First-principles data

Ba3Nb2O2(PO4)4 [P-1], (001) surface, ending in O over BaO by r2SCAN => outward relaxation of surface O atoms relative to the slab center -0.01 angstrom
trigonal mercury cadmium telluride HgCdTe<sub>2</sub> [#156], In-on-Cd substitution (In<sub>Cd</sub>) by DD-RSH-CAM => transition level ε(+/0) measured from the VBM 0.87 eV, transition level ε(+/0) measured down from the CBM 0.00 eV
Sr2W2N5 [C2/m], (001) surface, ending in N over Sr by r2SCAN => E<sub>surf</sub> 0.7 J/m2
sinoite (disilicon dinitride oxide), interstitial Au (Au<sub>i</sub>) by HSE06 (remark: further charges may be stable) => 300 K emission peak width (FWHM) for capture of a VBM hole by the 0 charge state 0.69 eV
monoclinic zinc palladium gallium oxide ZnPdGaO<sub>4</sub>(0 0 1) surface [#12], top layer half a layer of Ga, then Zn by r2SCAN => direction-averaged surface stress (tensile positive) -0.2 N/m
monoclinic platinum aluminum telluride PtAlTe<sub>4</sub> [#12] by r2SCAN+rVV10 => exfoliation energy per unit area 26.7 meV/Å², per-atom exfoliation energy 125 meV/atom, exfoliation energy without layer relaxation 39.7 meV/Å², exfoliation energy from a more stable stacking 29.2 meV/Å², Fermi-level DOS of the isolated layer 0.28 per eV per atom
monoclinic indium orthovanadate [#12] by r2SCAN => energy above the hull (EAH) 24 meV/atom, cohesive energy E<sub>c</sub> 5.33 eV atom⁻¹, density ρ 4.60 g/cm³; vs experiment: InVO4 (phase not stated): density 4.61 g/cm³ (crystalline phase)
(As<sub>0.2335</sub>Sb<sub>0.7665</sub>)<sub>2</sub>Te<sub>3</sub> [#166], statistically disordered mixed crystal by r2SCAN+rVV10 => energy of mixing 6.3 meV/atom, regular solution parameter Ω 0.089 eV per shared site, density ρ 6.28 g/cm³, relative volume of mixing ΔV<sub>mix</sub>/V<sub>Vegard</sub> 0.6 %
tuite (tricalcium orthophosphate), Na-on-Ca substitution (Na<sub>Ca</sub>), Wyckoff position 6c at (0, 0, 0.2), growth conditions giving the defect its lowest formation energy by r2SCAN with HSE06 band edges (remark: further charges may be stable) => formation energy with the Fermi level at midgap -1.19 eV
monoclinic hafnium zirconate [#7], Al-Mg pair (Al<sub>Hf</sub>–Mg<sub>Hf</sub>), ordered alloy by HSE06 (remark: the host may rearrange around Al_Hf–Mg_Hf(+1); a lower state of Al_Hf–Mg_Hf(+1) may be missing) => net magnetic moment of the defect with charge +1 2 Bohr magnetons
hexagonal MnPtAl intermetallic [#194], (10-11) surface plane, top layer Mn, then Al and, on the other side, top layer Al, then Pt by r2SCAN => averaged surface energy E<sub>surf</sub> 1.77 J/m2, average of the principal surface stresses (mean of both faces, tension positive) 1.7 N/m
monoclinic lutetium titanium oxide Lu<sub>2</sub>Ti<sub>4</sub>O<sub>11</sub> [#15], Lu vacancy defect (Vac<sub>Lu</sub>) by r2SCAN with HSE06 band edges (remark: further charges may be stable) => transition level ε(3+/2+) measured from the VBM 0.57 eV, transition level ε(3+/2+) measured down from the CBM 4.23 eV, transition level ε(2+/+) measured from the VBM 1.56 eV, transition level ε(2+/+) measured down from the CBM 3.25 eV, transition level ε(+/3−) measured from the VBM 1.58 eV, transition level ε(+/3−) measured down from the CBM 3.22 eV
Li2ScIO6 [R3], interstitial H, in equilibrium with the phases into which the crystal would decompose by r2SCAN with HSE06 band edges => formation energy in the +1 charge state with the Fermi level at the valence band maximum -1.52 eV, formation energy in the 0 charge state with the Fermi level at the valence band maximum 1.93 eV, formation energy in the -1 charge state with the Fermi level at the valence band maximum 5.10 eV
trigonal Al<sub>2</sub>CaGe<sub>2</sub>O<sub>8</sub>(10-11) surface [#147], top layer O, then Al, from the bulk band edges by HSE06 => electron affinity 3.3 eV
trigonal CaCl<sub>2</sub>·6H<sub>2</sub>O(10-10) surface [#150], top layer H, then ClH<sub>2</sub>, from the bulk band edges by r2SCAN+rVV10 => electron affinity 1.6 eV
orthorhombic V<sub>3</sub>GeN [#63], dilute solid solution of copper by r2SCAN (remark: it replaces Ge; with a chemical potential of -0.23 eV for the replaced atom) => solution energy E<sub>sol</sub> (elemental solute reference) 0.56 eV
BaAs2O6 [C2/c], F on O's site, site 8f at 0.18 0.38 0.04 by HSE06 => transition level ε(+/−) measured from the VBM 3.19 eV, transition level ε(+/−) measured down from the CBM 1.81 eV
SiSeS [Cmmm], F on Se's site by HSE06 => transition level ε(+/0) measured from the VBM 1.27 eV, transition level ε(+/0) measured down from the CBM 1.77 eV, transition level ε(0/−) measured from the VBM 2.18 eV, transition level ε(0/−) measured down from the CBM 0.86 eV
monoclinic BaPtP<sub>2</sub>O<sub>8</sub>(0 0 1) surface [#12], top layer half a layer of Ba, then O by r2SCAN => direction-averaged surface stress (tensile positive) -0.4 N/m
tetragonal Be<sub>2</sub>GeSiAs<sub>4</sub> [#82], Al-on-Ge substitution (Al<sub>Ge</sub>), under the most favorable growth conditions for the defect by r2SCAN with HSE06 band edges => formation energy in the 0 charge state with the Fermi level at the valence band maximum 0.59 eV, formation energy in the -1 charge state with the Fermi level at the valence band maximum 0.63 eV
orthorhombic CuBSe<sub>2</sub> [#33], Br-on-Se substitution (Br<sub>Se</sub>), position 4a, x/a = 0.06, y/b = 0.6, z/c = 0.66 by HSE06 => transition level ε(+/0) measured from the VBM 1.38 eV, transition level ε(+/0) measured down from the CBM 1.22 eV, transition level ε(0/−) measured from the VBM 2.02 eV, transition level ε(0/−) measured down from the CBM 0.58 eV
β-lead(II) tellurite, interstitial Pb (Pb<sub>i</sub>), under the most favorable growth conditions for the defect by r2SCAN with HSE06 band edges (remark: further charges may be stable) => formation energy with the Fermi level at midgap 2.13 eV
rhombohedral barium scandium oxide Ba<sub>3</sub>Sc<sub>4</sub>O<sub>9</sub> [#166], K-on-Ba substitution (K<sub>Ba</sub>), multiplicity 6, Wyckoff letter c, fractional position 0, 0, 0.42 by r2SCAN with HSE06 band edges (remark: further charges may be stable) => ZPL (e⁻ capture at q = 0) 4.38 eV, reorganization energy for electron capture by the q = 0 defect 1.27 eV, mean phonon energy of the q → q − 1 electron-capture transition with q = 0 56 meV, lower-bound Huang-Rhys factor for capture of an electron by the defect with charge 0 22.7, classical ΔE<sub>b</sub> for nonradiative electron capture at charge 0 1.89 eV, free-to-bound emission peak (radiative electron capture, initial q = 0) 3.10 eV
monoclinic calcium yttrium titanium oxide Ca<sub>3</sub>YTi<sub>4</sub>O<sub>12</sub>(0 0 1) surface [#6], top layer 2 O, then Ca, O, 2 Ti and O by r2SCAN => work function φ 3.2 eV